Calculated properties

Task: estimate the r2SCAN meta-GGA result for PtPdSi (C2/m, #12).
Answer: electronic density of states near the Fermi level (within about 0.2 eV) 0.296 states/eV per atom

Q: What does r2SCAN meta-GGA give for the (111) Cu3Au-type HfIr3 surface (9.1 Å film)?
A: The electronic density of states near the Fermi level (within about 0.2 eV) is 0.995 states/eV per atom.

Task: estimate the rSCAN result for the (110) Li2AgAl surface (F-43m, #216) (11.0 Å film).
Answer: electronic density of states near the Fermi level (within about 0.2 eV) 0.363 states/eV per atom

Task: estimate the r2SCAN+D3(BJ) result for the (001) rocksalt GeC surface (10.8 Å film).
Answer: electronic density of states near the Fermi level (within about 0.2 eV) 0.305 states/eV per atom

Q: What does DFT (PBEsol) give for the (010) surface of HfZrNbN3 (Imm2) (4.5 Å film) (remark: doubtful)?
A: The electronic density of states near the Fermi level (within about 0.2 eV) is 0.478 states/eV per atom.

Q: What does DFT (PBE) give for the (111) body-centered cubic Mo surface (9.9 Å film)?
A: The electronic density of states near the Fermi level (within about 0.2 eV) is 0.737 states/eV per atom.

Task: estimate the DFT (PBEsol) result for the (110) surface of PtNiSi (F-43m) (9.7 Å film).
Answer: electronic density of states near the Fermi level (within about 0.2 eV) 0.420 states/eV per atom

Q: What does DFT-LDA give for the (001) ZrGe surface (Pnma, #62) (10.8 Å film)?
A: The electronic density of states near the Fermi level (within about 0.2 eV) is 0.508 states/eV per atom.

Task: estimate the DFT (PBE) result for the (11-20) PdAu surface (P-6m2, #187) (8.4 Å film).
Answer: electronic density of states near the Fermi level (within about 0.2 eV) 0.918 states/eV per atom

Q: What does DFT (PBE) give for the (10-10) TiCrS2 surface (P-3m1, #164) (5.9 Å film)?
A: The electronic density of states near the Fermi level (within about 0.2 eV) is 0.351 states/eV per atom, the spin polarization near the Fermi level is 0.62 % and the maximum spin magnetic moment on a single atom is 3.158 μB.

Task: estimate the DFT (PBEsol) result for the (0001) epsilon-Fe surface (21.1 Å film) (remark: doubtful).
Answer: electronic density of states near the Fermi level (within about 0.2 eV) 1.378 states/eV per atom

Q: What does DFT (PBEsol) give for the (010) Ba3Al2Si2 surface (Immm, #71) (5.0 Å film)?
A: The electronic density of states near the Fermi level (within about 0.2 eV) is 1.018 states/eV per atom.

Task: estimate the DFT (PBEsol) result for the (001) ZrGeSi surface (C2/c, #15) (4.5 Å film).
Answer: electronic density of states near the Fermi level (within about 0.2 eV) 0.683 states/eV per atom

Task: estimate the DFT (PBE) result for the (100) LiFeAs surface (P4/nmm, #129) (3.8 Å film).
Answer: electronic density of states near the Fermi level (within about 0.2 eV) 0.595 states/eV per atom, spin polarization near the Fermi level 22.75 % and maximum spin magnetic moment on a single atom 2.179 μB

Task: estimate the DFT-LDA result for the (100) surface of Co2NiSi6 (I4/mmm) (5.7 Å film).
Answer: electronic density of states near the Fermi level (within about 0.2 eV) 0.489 states/eV per atom

Q: What does PW91 give for AgCuAu2Sn2 (Immm)?
A: The electronic density of states near the Fermi level (within about 0.2 eV) is 0.357 states/eV per atom.

Q: What does DFT-LDA give for Ag3Al (Pmmn, #59)?
A: The electronic density of states near the Fermi level (within about 0.2 eV) is 0.305 states/eV per atom.

Task: estimate the DFT (PBE) result for the (11-20) AuCd surface (P-6m2, #187) (10.6 Å film).
Answer: electronic density of states near the Fermi level (within about 0.2 eV) 0.338 states/eV per atom

Task: estimate the DFT (PBE) result for the (010) surface of RhWO2S2 (Cmmm) (8.0 Å film).
Answer: electronic density of states near the Fermi level (within about 0.2 eV) 0.633 states/eV per atom

Task: estimate the DFT (PBEsol) result for the (010) W2Mo surface (Fmmm, #69) (6.7 Å film).
Answer: electronic density of states near the Fermi level (within about 0.2 eV) 0.973 states/eV per atom

Task: estimate the DFT (PBEsol) result for the (11-20) hexagonal close-packed Ag surface (7.2 Å film).
Answer: electronic density of states near the Fermi level (within about 0.2 eV) 0.286 states/eV per atom

Task: estimate the DFT (PBEsol) result for the (001) NiSi surface (Pmmn, #59) (18.7 Å film).
Answer: electronic density of states near the Fermi level (within about 0.2 eV) 0.355 states/eV per atom

Q: What does DFT-LDA give for the (10-11) hcp Cd surface (P63/mmc, #194) (11.9 Å film) (remark: doubtful: the cells may differ in a second way, such as a distortion that only some of them made, so their differences needn't come from the stated change)?
A: The electronic density of states near the Fermi level (within about 0.2 eV) is 0.358 states/eV per atom.

Q: What does DFT-LDA give for ZrPtSi2 (Pmn21)?
A: The electronic density of states near the Fermi level (within about 0.2 eV) is 0.268 states/eV per atom.